* amorphous InGaZnO4, 24 In atoms, defect-free, quenched sample 8: r²SCAN with semicore states (remark: such values missed their lab check, which had only other elements; a learned potential made the glass) mean absolute C_Q(¹¹⁵In) (all sites) 246 MHz, magnitude of the ¹¹⁵In quadrupole coupling constant C_Q averaged over the 8 atoms with 5 O nearest neighbors 298 MHz, magnitude of the ¹¹⁵In quadrupole coupling constant C_Q averaged over the 15 atoms with 6 O nearest neighbors 211 MHz